First-principles data

| crystal | symmetry | method | formation enthalpy [eV atom⁻¹] |
|---|---|---|---|
| InGdO₂ | C2/m, no. 12 | r²SCAN | -2.7 |